First-principles data

compound & symmetry & theory & result & lab value \\
\hline
AsPtSb & Pnma & r²SCAN & mass density 9.83 g cm⁻³; E$_{hull}$ (compound itself excluded from the hull) 150 meV per atom; atomisation energy per atom 4.11 eV atom⁻¹; density of states at the Fermi level 0.19 per eV per atom & - \\
Cu$_3$O$_{12}$Ta$_4$ & Im$\bar{3}$ & r²SCAN & mass density 8.51 g cm⁻³; E$_{hull}$ (compound itself excluded from the hull) 24 meV per atom; atomisation energy per atom 6.50 eV atom⁻¹; density of states at the Fermi level 0.39 per eV per atom & - \\
CdIn$_4$SSb$_4$ & R3m & r2SCAN+rVV10 & mass density 5.51 g cm⁻³; E$_{hull}$ (compound itself excluded from the hull) 36 meV per atom; atomisation energy per atom 2.90 eV atom⁻¹ & - \\
tin tungstate & P2$_1$/c & r²SCAN & mass density 6.94 g cm⁻³; E$_{hull}$ (compound itself excluded from the hull) 26 meV per atom; atomisation energy per atom 5.76 eV atom⁻¹ & - \\
Ti4Ge7TcF32 & Pm & r2SCAN+rVV10 & mass density 3.69 g cm⁻³; E$_{hull}$ (compound itself excluded from the hull) 68 meV per atom; atomisation energy per atom 4.70 eV atom⁻¹ & - \\
ordered In$_{0.5}$Ga$_{0.5}$N & P3m1 & r²SCAN & mass density 6.56 g cm⁻³; E$_{hull}$ (compound itself excluded from the hull) 84 meV per atom; atomisation energy per atom 4.00 eV atom⁻¹ & - \\
Li16Ni4MoO4(PO4)7 & P1 & r2SCAN+U & mass density 3.00 g cm⁻³; E$_{hull}$ (compound itself excluded from the hull) 63 meV per atom & - \\
F$_8$Ga$_3$Rb & P2/m & r2SCAN+rVV10 & mass density 3.22 g cm⁻³; E$_{hull}$ (compound itself excluded from the hull) 131 meV per atom; atomisation energy per atom 4.13 eV atom⁻¹ & - \\
K2Pb(OH)6 & R-3 & r2SCAN+rVV10 & mass density 4.04 g cm⁻³; E$_{hull}$ (compound itself excluded from the hull) -28 meV per atom; atomisation energy per atom 3.71 eV atom⁻¹ & - \\
Cd$_3$F$_2$Te$_2$ & P4$_2$/nmc & r2SCAN+rVV10 & mass density 6.02 g cm⁻³; E$_{hull}$ (compound itself excluded from the hull) 101 meV per atom; atomisation energy per atom 2.80 eV atom⁻¹ & - \\
Cd$_3$K$_2$Te$_4$ & P$\bar{3}$m1 & r2SCAN+rVV10 & mass density 4.91 g cm⁻³; E$_{hull}$ (compound itself excluded from the hull) 17 meV per atom; atomisation energy per atom 2.55 eV atom⁻¹ & Cd3K2Te4 (orthorhombic): density = 4.93 g/cm³ (193 K, calculated from X-ray cell) \\
CuKNpS$_3$ & Cmcm & r²SCAN & mass density 5.07 g cm⁻³; E$_{hull}$ (compound itself excluded from the hull) -70 meV per atom; atomisation energy per atom 4.54 eV atom⁻¹ & - \\
CdCuLiSe$_4$Si & I$\bar{4}$ & r2SCAN+rVV10 & mass density 4.75 g cm⁻³; E$_{hull}$ (compound itself excluded from the hull) 6 meV per atom; atomisation energy per atom 3.54 eV atom⁻¹ & - \\
AlB$_8$Li$_4$ & I4/mmm & r²SCAN & mass density 1.79 g cm⁻³; atomisation energy per atom 4.35 eV atom⁻¹; density of states at the Fermi level 0.237 per eV per atom & - \\
GaNiSi & F$\bar{4}$3m & r²SCAN & mass density 6.26 g cm⁻³; E$_{hull}$ (compound itself excluded from the hull) 24 meV per atom; atomisation energy per atom 4.40 eV atom⁻¹; density of states at the Fermi level 0.30 per eV per atom & - \\
NiSi2 & Fm-3m & r²SCAN & mass density 4.89 g cm⁻³; E$_{hull}$ (compound itself excluded from the hull) -29 meV per atom; atomisation energy per atom 5.01 eV atom⁻¹; density of states at the Fermi level 0.27 per eV per atom & density = 4.8 g/cm³ (cubic, calculated from X-ray lattice constants) \\
BCo$_2$Mn & Pnma & r²SCAN & mass density 7.82 g cm⁻³; atomisation energy per atom 4.98 eV atom⁻¹; density of states at the Fermi level 0.411 per eV per atom & - \\
AlO$_9$V$_3$ & P$\bar{6}$c2 & r2SCAN+U & mass density 2.52 g cm⁻³ & - \\
As$_2$La$_3$Se & Immm & r²SCAN & mass density 6.09 g cm⁻³; E$_{hull}$ (compound itself excluded from the hull) -5 meV per atom; atomisation energy per atom 5.38 eV atom⁻¹; density of states at the Fermi level 0.31 per eV per atom & - \\
Ag$_3$AuO$_{24}$Ru$_2$S$_6$ & C2/m & r²SCAN & mass density 4.60 g cm⁻³; E$_{hull}$ (compound itself excluded from the hull) 29 meV per atom; atomisation energy per atom 4.15 eV atom⁻¹; density of states at the Fermi level 0.11 per eV per atom & - \\
ordered Sr$_2$Ge$_{0.5}$Si$_{0.5}$ & P4/mmm & r²SCAN & mass density 3.36 g cm⁻³; E$_{hull}$ (compound itself excluded from the hull) 7 meV per atom; atomisation energy per atom 3.17 eV atom⁻¹ & - \\
Bi$_4$Ca$_4$NbS$_8$Y$_7$ & P3m1 & r²SCAN & mass density 5.53 g cm⁻³; E$_{hull}$ (compound itself excluded from the hull) 156 meV per atom; atomisation energy per atom 4.92 eV atom⁻¹; density of states at the Fermi level 0.28 per eV per atom & - \\
FeSi$_{36}$W$_{17}$ & P4/mmm & r²SCAN & mass density 9.65 g cm⁻³; E$_{hull}$ (compound itself excluded from the hull) 23 meV per atom; atomisation energy per atom 5.99 eV atom⁻¹; density of states at the Fermi level 0.07 per eV per atom & - \\
Ca$_7$Ge$_6$La$_4$ & C2/m & r²SCAN & mass density 4.22 g cm⁻³; E$_{hull}$ (compound itself excluded from the hull) 71 meV per atom; atomisation energy per atom 3.86 eV atom⁻¹; density of states at the Fermi level 0.21 per eV per atom & - \\